Calculations on Ir₂Si (Fm3̄m, cubic) with PET-OMAD-S (machine-learned potential) yield a speed of sound (longitudinal, polycrystalline) of 4.821 km/s, a S-wave velocity of the polycrystalline material of 2.153 km/s and an elastic Debye temperature θD of 296.2 K.

Calculations on a neutral S interstitial in Zr4SnS8 (R-3m) (26-atom cell, from the pure elements) with HSE06 (remark: doubtful: it includes the strain energy of another functional's geometry) yield a defect formation enthalpy ΔHf of 1.1 eV.

With PBEsol, we obtain for Ir substituting for Co (next to 6 Sc and 3 Zn) in ScCoZn (P31m) (1 in 9) a density of states within about 0.4 eV of the Fermi energy of 0.734 states/eV per atom.

Calculations on a (112̄0)-oriented surface of Zn₂CuIrBa₄ (P6̄m2, hexagonal) (4.4 Å film) with r²SCAN yield a surface energy of 0.5 J m-2.

Calculations on MoCo2Si3 (R3m) with MACE-MPA-0 (machine-learned potential) yield an average volume per atom of 14 A^3/atom.

With PBEsol+SOC, we obtain for WNb (Fd3̄m, cubic) a density of states within about 0.2 eV of the Fermi energy of 0.618 states/eV per atom and an avg. Fermi velocity vF of 7.473 10⁵ m/s.

Calculations on a scandium substitutional on tantalum in NiTa₃ (Pm3̄n, cubic) (1 in 24) with PBEsol yield a substitution energy E_sub of 0.1 eV.

Calculations on Lu₃Te₂SeH₃ (R32, rhombohedral) with PBEsol+D3(BJ) yield a direction-averaged hole mass mh (harmonic mean) of 0.134 m0 and a mixing energy relative to LuTeH and LuSeH in the P6̄m2 structure of 24.66 meV atom⁻¹.

With r²SCAN, we obtain for an aluminum substitutional on nickel in perovskite potassium trifluoronickelate (1 in 6) a substitution energy E_sub of -3.7 eV.

With PBEsol, we obtain for Sn₂Cd₂Pb₄AsTe₇ (Cm, monoclinic) (far pair) a lattice constant a of 17.48 angstrom, a b lattice parameter of 8.748 angstrom, a unit cell dimension c of 12.60 angstrom and a minimum distance between the two arsenic atoms of 7.679 angstrom.

Calculations on a (001)-oriented surface of HfCu₂SSe₂ (C2/m, monoclinic) (19.9 Å film) with HISS yield a calculated E_gap of 1.8 eV.

With HSE06+D3(BJ), we obtain for Hf₂STe₃ (P3̄m1, trigonal) a calculated E_gap of 0.0 eV.